DFT results

| Crystal | Symmetry | System | Functional | Remark | Result |
|---|---|---|---|---|---|
| BaGa₂MgZn(100) slab | I4̄m2 | film 6.8 angstroms in thickness | r²SCAN | - | surface energy γ 0.87 J/m² |
| ordered WSe₀.₅Te₁.₅ | - | As substituting for Te (site 1 of 3) in a sheet, 1-in-18 replacement | r2SCAN+rVV10 | doubtful: it includes the strain energy of another functional's geometry | substitution energy 0.88 eV |
| ordered Mg₀.₂₅Cd₀.₅Zn₀.₂₅O | P1 | neutral vacant Mg site, simulation box of 32 atoms | r²SCAN | - | average nearest-neighbor outward relaxation at the defect site 0.282 angstrom; largest displacement of a host atom 0.359 angstrom |
| GaIr₄MgZn₂ | P4/mmm | Ge substituting for Ga, 1-in-4 replacement | GAM | - | DOS near EF (about ±0.4 eV) 0.525 states/eV per atom |